Simulation summary

According to r2SCAN on HSE06 geometries, a complex of N incorporated on the O sublattice and Ti incorporated on the Zr sublattice (NO–TiZr) in monoclinic zirconium dioxide (charge 0, spin 1/2, on the O site with 3 Zr at a mean 2.09 Å, about C1 symmetry, nucleus: Zr with 6 O at 2.05 to 2.25 Å and 1 N at 2.18 Å, 2.18 Å from the atom with the most spin) (remark: not checked against measurements; this charge is never the stable one) has a ⁹¹Zr nuclear quadrupole coupling constant (NQCC) of -26.1 MHz.